According to PBEsol+U, a neutral oxygen interstitial defect (O_i) in Mg3Y3PdCuAl (P3) (27-atom cell) has a density of states within about 0.4 eV of the Fermi level of 0.683 states/eV per atom.

At the DFT (PBEsol) level, a neutral Si vacancy in ThCr2Si2-type LaCo2Si2 (I4/mmm) (25-atom cell) shows a density of states within about 0.4 eV of the Fermi level of 0.774 states/eV per atom.

According to hybrid DFT (HSE06), Fe substituting for Cr (site 2 of 4) in Ta3Cr8Ga (P3m1) (1 in 24) has a density of states within about 0.4 eV of the Fermi level of 0.461 states/eV per atom.

According to DFT (PBEsol), substitutional bromine on the oxygen site (Br_O) (site 1 of 3) in Ba2YFe3O8 (P4/mmm) (6.25% Br) (remark: not the ground state) has a density of states within about 0.4 eV of the Fermi level of 0.438 states/eV per atom, a spin polarisation near the Fermi level of -55.90 %, a net spin moment of the cell of 23.35 μB and a largest spin moment on one atom of 3.284 μB.

According to DFT (PBEsol), substitutional tungsten on the cobalt site (W_Co) in TiCo (Pm-3m) (1 in 16) has a density of states within about 0.4 eV of the Fermi level of 1.041 states/eV per atom, a spin polarisation near the Fermi level of 13.98 % and a largest spin moment on one atom of 0.822 μB.

At the DFT (PBEsol) level, ZrTiNb2Mn8 (P3m1) shows a density of states within about 0.4 eV of the Fermi level of 1.417 states/eV per atom, a shear modulus (Hill average) of 61.70 GPa, a Young's modulus (Hill average) of 170.8 GPa, a highest zone-centre vibration of the computed cell of 333.4 cm⁻¹, an energy of mixing from ZrNbMn4 and TiNbMn4 in the P-3m1 structure of 4.204 meV/atom and a Poisson's ratio (Hill average) of 0.384.

At the DFT (r2SCAN) level, a neutral gallium-on-copper antisite defect (Ga_Cu) (next to 8 Cu and 4 Ga) in AuCu5Ga2 (I4/mmm) (32-atom cell) shows a density of states within about 0.4 eV of the Fermi level of 0.282 states/eV per atom.

At the DFT-LDA level, Ge substituting for Al (site 2 of 5) in CoAl7 (P2/m) (14.3% Ge) shows a density of states within about 0.4 eV of the Fermi level of 0.438 states/eV per atom.

According to DFT (PBEsol), substitutional germanium on the silicon site (Ge_Si) in WRu3Si2 (P4/mmm) (25% Ge) has a density of states within about 0.4 eV of the Fermi level of 0.451 states/eV per atom.

At the rMS-RPBEl level, a neutral missing phosphorus atom (v_P) (next to 3 Fe and 6 Mn) in hexagonal MnFeP (27-atom cell) shows a density of states within about 0.4 eV of the Fermi level of 0.317 states/eV per atom, a spin polarisation near the Fermi level of -21.60 %, a net spin moment of the cell of 41.95 μB and a largest spin moment on one atom of 3.272 μB.

At the DFT (PBEsol) level, CoNi2Pt2 (C2) shows a density of states within about 0.4 eV of the Fermi level of 1.329 states/eV per atom, a spin polarisation near the Fermi level of -44.87 % and a largest spin moment on one atom of 1.818 μB.

At the optB88-vdW level, SrCa2Ag9 (C2/m) shows a density of states within about 0.4 eV of the Fermi level of 0.419 states/eV per atom.

At the HISS level, As substituting for Se (site 6 of 6) in TiSnTaSe6 (P3m1) (1 in 24) shows a density of states within about 0.4 eV of the Fermi level of 0.209 states/eV per atom.

According to hybrid DFT (HSE06), P substituting for S (3-fold site) in Al5S8 (F-43m) (1 in 32) has a density of states within about 0.4 eV of the Fermi level of 0.184 states/eV per atom.

At the DFT (PBEsol) level, substitutional aluminum on the magnesium site (Al_Mg) in MgYIn (P31m) (1 in 9) shows a density of states within about 0.4 eV of the Fermi level of 0.442 states/eV per atom.

At the HSE12s level, a neutral missing phosphorus atom (v_P) (site 1 of 2) in In3N2P (P3m1) (36-atom cell) shows a density of states within about 0.4 eV of the Fermi level of 0.073 states/eV per atom.